Computed values

MACE-MPA-0 (machine-learned potential) gives TaWAl (Fmm2, no. 42) a lowest zone-center optical phonon frequency (negative if imaginary) of 62.19 cm^-1.
PET-OMat-S (machine-learned potential) predicts that NaBaSb (P4/nmm, no. 129) has a lowest zone-center optical phonon frequency (negative if imaginary) of 54.12 cm^-1, an average lattice thermal conductivity at 300 K of 1.922 W/m-K, a lattice contribution to the thermal conductivity normal to the c axis at 300 K of 2.103 W/m-K, a c-axis κ_lat at 300 K of 1.560 W/m-K and an average κL at 300 K (isotopically pure) of 1.929 W/m-K.
r2SCAN gives Ca4Bi6O13 (Amm2, no. 38) (pressurized to 15 GPa) a lowest zone-center optical phonon frequency (negative if imaginary) of 58.42 cm^-1.
HSE06+D3(BJ) gives PoCl (C2/m, no. 12) ((001) biaxial strain, ε = +2.25%) a lowest zone-center optical phonon frequency (negative if imaginary) of 33.66 cm^-1.
PBEsol predicts that IrRhSn4 (P4/mmm) has a lowest zone-center optical phonon frequency (negative if imaginary) of 83.65 cm^-1, a ρab (phonon-limited, 300 K) of 15.91 μΩ cm, a phonon-limited resistivity along the c axis at 300 K of 17.73 μΩ cm, an electron-phonon coupling strength λ of 0.449 and an electron mean free path (EMFP) at 300 K of 8.665 nm.
PBEsol predicts that ZnGaAlSeTe3 (P1, no. 1) (lattice parameters set to ZnInAlSeTe3 values) has a lowest zone-center optical phonon frequency (negative if imaginary) of 60.90 cm^-1.
PET-OMat-S (machine-learned potential) predicts that CsKPdH2 (R3m, no. 160) has a lowest zone-center optical phonon frequency (negative if imaginary) of 58.90 cm^-1.
SevenNet-l3i5 (machine-learned potential) predicts that SrMgO2 (P4/nmm, no. 129) has a lowest zone-center optical phonon frequency (negative if imaginary) of 68.15 cm^-1.
HSE06 gives VCu7 (Fm-3m, no. 225) a lowest zone-center optical phonon frequency (negative if imaginary) of 96.77 cm^-1.
PET-OMAD-S (machine-learned potential) predicts that Ga3AlP2Sb2 (R3m, no. 160) (-1.2% [11-20] uniaxial strain) has a lowest zone-center optical phonon frequency (negative if imaginary) of 37.75 cm^-1.
HSE06 predicts that CaLaSi2 (Amm2, no. 38) has a lowest zone-center optical phonon frequency (negative if imaginary) of 147.5 cm^-1.
BEEF-vdW gives double perovskite Sr2AlTaO6 (Fm-3m) (+1.2% uniaxial strain along [001]) a lowest zone-center optical phonon frequency (negative if imaginary) of -31.32 cm^-1.